Task: estimate the v2-sregTM result for Ba2InSbP in P21/m (at 1 GPa).
Answer: calculated energy gap 0.00 eV

Task: estimate the HSE result for Co4Ge in C2/c (no spin).
Answer: calculated energy gap 0.00 eV

Q: What does HSE give for the Cu-Ag-Au-In compound CuAg3Au3In5 in P3m1?
A: The formation energy per atom is -0.04 eV/atom.

Q: What does HSEsol give for Cs4Au2PSb in Amm2?
A: The calculated energy gap is 1.41 eV.

Task: estimate the HSE12 result for W2Ru5Pt in Amm2.
Answer: calculated energy gap 0.00 eV

Task: estimate the HSE result for the Zr-Pb compound Zr2Pb in I4/mcm.
Answer: calculated energy gap 0.00 eV

Task: estimate the HSE result for the Mn-Os-Ga compound MnOs6Ga in P-6m2 (in the MnNi6Ga lattice).
Answer: calculated energy gap 0.00 eV

Task: estimate the v2-sregTM result for Mn6PtPd in Fm-3m.
Answer: electronic density of states near the Fermi level (within about 0.2 eV) 1.087 states/eV per atom, spin polarization ratio near the Fermi energy 12.22 % and maximum local spin moment 0.844 μB

Q: What does GGA-PBEsol give for CuIn2PtO6 (copper indium platinum oxide) in R3 (in the CuBi2PtO6 lattice)?
A: The electronic density of states near the Fermi level (within about 0.2 eV) is 0.465 states/eV per atom, the spin polarization ratio near the Fermi energy is -82.61 % and the maximum local spin moment is 0.470 μB.

Q: What does PBEsol+SOC give for Li2NbVS4 (lithium niobium vanadium sulfide) in P-6m2?
A: The harmonic mean of the directional hole effective masses is 0.829 m_e.

Q: What does rev-vdW-DF2 give for Zr2Sn3S4Se6 in P3m1?
A: The formation energy per atom is -0.84 eV/atom.

Task: estimate the HSE result for MgSc2SnN4 (magnesium scandium tin nitride) in Pmm2.
Answer: calculated energy gap 1.80 eV

Task: estimate the r2SCAN+SOC result for Ir8Li3CuGe4 in I4/mmm.
Answer: formation energy per atom -0.17 eV/atom

Task: estimate the rev-vdW-DF2 result for TeSe2 in Pa-3.
Answer: electronic density of states near the Fermi level (within about 0.4 eV) 0.439 states/eV per atom and ΔE relative to P41212 39.45 meV/atom

Q: What does PET-OMAD-S (machine-learned potential) give for ordered AlP0.5As0.5 in R3m?
A: The mean atomic volume is 21.6 Å3/atom.

Q: What does GGA-PBEsol give for Na2YScTe4 (sodium yttrium scandium telluride) in P2/m?
A: The isotropic shear modulus μ (Hill approximation) is 20.13 GPa, the Young's modulus (Voigt–Reuss–Hill average) is 50.34 GPa, the Poisson's ratio (Voigt–Reuss–Hill average) is 0.250, the longitudinal sound speed in the polycrystalline material is 3.523 km s⁻¹ and the polycrystalline shear wave velocity is 2.033 km s⁻¹.

Task: estimate the HSE result for the Ru-Rh-Co-Al compound RuRhCo2Al4 in I4/mmm ((001) in-plane biaxial strain of +1.5%, no out-of-plane cell relaxation).
Answer: calculated energy gap 0.00 eV

Task: estimate the GGA-PBEsol result for SrVS3 (strontium vanadium sulfide) in Cmc21.
Answer: total magnetic moment per atom 0.10 μ_B/atom

Q: What does r2SCAN+D3(BJ) give for ScSiS3 in R-3?
A: The mean atomic volume is 21.0 Å3/atom.

Task: estimate the HSE result for MnTiCl6 in R-3.
Answer: calculated energy gap 2.82 eV

Task: estimate the r²SCAN result for Li2InAlSSe3 in P1.
Answer: formation energy per atom -1.21 eV/atom

Q: What does G0W0+BSE give for HfGeN2O in Cc (biaxial ε∥ = -0.5%, (001) plane)?
A: The index of refraction at 589 nm (excitons included) is 2.164.

Task: estimate the SevenNet-0 (machine-learned potential) result for Sr2MgSO6 in Fm-3m.
Answer: lowest ω_opt(Γ) (< 0 if imaginary) 73.38 1/cm

Task: estimate the SevenNet-0 (machine-learned potential) result for LaAu5 in F-43m.
Answer: longitudinal sound speed in the polycrystalline material 2.911 km s⁻¹, polycrystalline shear wave velocity 1.014 km s⁻¹ and Debye temperature from elastic constants 124.3 K

Task: estimate the DFT-LDA result for Sc3CoPt2 in P4/mmm (+0.75% biaxial strain in the (001) plane).
Answer: electronic density of states near the Fermi level (within about 0.2 eV) 0.681 states/eV per atom

Q: What does GW (G0W0@r2SCAN) give for YCu2BiO2Se2 in Cmm2?
A: The calculated smallest direct gap is 1.838 eV.

Task: estimate the HSE result for In2BiTe (indium bismuth telluride) in P4/mmm (remark: without LO-TO splitting).
Answer: maximum zone-center phonon frequency (no LO-TO splitting) 118 1/cm

Q: What does HSE06+D3 give for C14H10N4O4 in P-1 (at 0.5 GPa)?
A: The calculated smallest direct gap is 4.238 eV.

Task: estimate the GGA-PBEsol result for TiNiZn5 in P4/mmm (+2.4% biaxial strain in the (001) plane).
Answer: electronic density of states near the Fermi level (within about 0.2 eV) 0.396 states/eV per atom and direction-averaged in-plane stress σip (positive for tension) 1.939 GPa

Task: estimate the r²SCAN result for Na2VS2F in C2/m.
Answer: calculated energy gap 0.00 eV

Q: What does r2SCAN+rVV10 give for C18H4I4N4S4 in P-1 (remark: doubtful)?
A: The CBM effective mass is 1.68 m_e.

Q: What does r²SCAN give for the Sr-Cd-Ga compound Sr4Cd3Ga in Pmm2?
A: The calculated energy gap is 0.00 eV.